{"compound": "GaF3(01-12) + 1 GaF3 unit", "system": "reaction GaCl* + F* + SiCl4(g) → GaCl2* + SiFCl3(g) at the added Ga atom (originally bonded to 6 F), lateral cell area of 2.01 nm²", "method": "ωB97M-V//r²SCAN+rVV10", "remark": "not checked against measurements", "energy of reaction for ligand uptake [eV]": -0.68}
{"compound": "HfF4(100)", "system": "reaction Hf(CH3)2* + F* + Al(CH3)3(g) → Hf(CH3)3* + AlF(CH3)2(g) at a top Hf atom (originally bonded to 6 F), 1.52 nm² cell", "method": "r²SCAN+rVV10", "remark": "not checked against measurements", "energy of reaction for ligand uptake [eV]": 0.96}
{"compound": "clean (0001) facet of α-Al2O3", "system": "reaction Al* + Hdmae(g) → Al(dmae)* + H* (on O) (dmae = 2-dimethylaminoethoxide) at a top Al atom (originally bonded to 3 O), lateral cell area of 1.37 nm²", "method": "RPBE//r²SCAN+rVV10", "remark": "not checked against measurements", "energy of reaction for ligand uptake [eV]": -2.07}
{"compound": "BaF2 surface with (111) orientation", "system": "reaction Ba* + F* + HI(g) → BaI* + HF(g) at a top Ba atom (originally bonded to 7 F), lateral cell area of 1.48 nm²", "method": "ωB97M-V//r²SCAN+rVV10", "remark": "not checked against measurements", "energy of reaction for ligand uptake [eV]": -0.42}